added strontium atom in sp²-hybridized amorphous BN, charge +2, Fermi level at mid-gap, mean over cells' lowest sites
functional: PBEsol on r2SCAN geometries
remark: not checked against measurements; the glass is a bond-switching model; the glass settled further in some cells
solution energy with bulk strontium as the reference state: -2.59 eV
solution energy with a gas-phase Sr atom as reference: -4.40 eV

Pca2_1 Hf0.5Zr0.5O2(111) ferroelectric capacitor with Pt(111) electrodes under short-circuit boundary conditions, 6 cation planes thick, ordered alloy, fcc Pt strained to fit the film, abrupt single-domain model, polarization counted from cubic fluorite, with Ta in place of all the outermost cations and 1/2 O added for each outermost cation at its top interface, polarized toward the top interface
functional: r2SCAN+rVV10
remark: not checked against measurements; an electrode reconstructed
out-of-plane polarization at the film center normalized to the bulk value: 80 %

α-cristobalite SiO2(101) with 4.9 single silanols per nm², N atom (in C6H17N3Zr; bonded to 2 C and Zr; accepting an H bond from O) of the adsorbed product of the step O-Zr(NMe2)3* + O → O-Zr(NMe2)2(NMeCH2)* + OH (earlier: Zr(NMe2)4 binds at O-H and loses NMe2 as HNMe2), coverage 0.61 per nm²
functional: r2SCAN on r2SCAN+rVV10 geometries
remark: the product may have lower forms
Bader effective charge of nitrogen in the ground state: -1.32 e
final-state Bader charge of N, including the core-hole charge: -1.22 e
local spin moment m_s(N) in the ground state: 0.16 Bohr magnetons
local spin moment of N in the presence of the core hole: 0.09 Bohr magnetons
screening electrons gained by the adsorbate with the core hole (Bader count, which overstates charge transfer): 0.15

monoclinic HfO2 (P21/c), N–Ta defect pair (NO–TaHf), in its lowest form at each charge
functional: HSE06
remark: the supercell may bias an open shell's anisotropy; not checked against measurements
formation energy change ΔE_form at the VBM for defect charge -1 and a -1.5% hydrostatic change in cell volume: 18 meV
formation energy change ΔE_form at the VBM for defect charge -1 and a +1.5% hydrostatic change in cell volume: 5 meV
change in defect formation energy at -2% biaxial strain in the (001) plane for charge state -1, with the Fermi level at the VBM: 89 meV
change in defect formation energy at +2% biaxial strain in the (001) plane for charge state -1, with the Fermi level at the VBM: -41 meV
change in defect formation energy at -1% strain under uniaxial stress along [100], charge state -1, Fermi level at the VBM: 51 meV
change in defect formation energy at +1% strain under uniaxial stress along [100], charge state -1, Fermi level at the VBM: -48 meV

gas-phase dissociative ionization e⁻ + Co(acac)(C2H4) → Co(acac)⁺ + C2H4 + 2 e⁻, acac: acetylacetonato
functional: ωB97M-V//ωB97X-D3(BJ)
remark: not checked against measurements
thermochemical threshold at 0 K: 8.17 eV

V_O–NH complex near the o-HfO2(100)/a-SiO2 interface, 0.7 Å into the orthorhombic HfO2 from interface 1
functional: HSE06
remark: one site in one model; the passivant doesn't stay bonded at the defect; its depth differs with its charge
total spin magnetisation in charge state +2: 0.00 Bohr magnetons

Al1 N1, Li–Ti defect pair (LiAl–TiAl), charge 0, spin 1/2, about Cs symmetry, nucleus: Al with 4 N at 1.87 to 1.91 Å, 1.89 Å from the atom with the most spin, mean of 2 alike
functional: PBEsol on HSE06 geometries
²⁷Al C_Q: 5.11 MHz
spin density integrated over the atom's Voronoi cell: -0.001 electrons

aqueous cleavage of the Si-O bond of Si(CH3)3-OSiH3 (a cluster model of a low-k organosilicate) by HF with acetic acid, 3 further explicit waters, etchant at 1 mol/L, its parts already together, direct path with no adduct
functional: LC-ωPBE-D3(BJ)/SMD//B3LYP-D4
remark: this method missed its lab check
G(reactant complex) − G(separated reactants) at 25 °C: 20.1 kJ mol⁻¹